BaSrF<sub>4</sub> (P4/mmm) | r2SCAN | in-plane electron effective mass m*<sub>ab</sub> 0.58 m_0 | m<sub>e</sub>*[001] 0.66 m_0
K<sub>2</sub>BaZn<sub>2</sub>S<sub>4</sub> (C2/m) | r²SCAN+rVV10 | electron effective mass m<sub>e</sub>* along the b direction 0.31 m_0 | electron effective mass at 16° from the a axis 0.32 m_0 | electron effective mass along a direction 16° from the reciprocal axis c* 0.43 m_0